crystal  symmetry  system  method  remark  CBM effective mass [m₀]
Mg₂WMoN₄  P6̄m2, No. 187  -  SCAN+rVV10  -  0.60
ordered Mg₀.₇₅Hg₀.₂₅Se  Pmm2, No. 25  -  DFT (r2SCAN)  -  0.19
Li2Si3O7  Pbcm  -1.6% uniaxial strain along [100]  hybrid DFT (HSE06)  -  0.54
C2Cl4N3P  Cmcm  at 1.5 GPa  r²SCAN+D3(BJ)  doubtful  3.25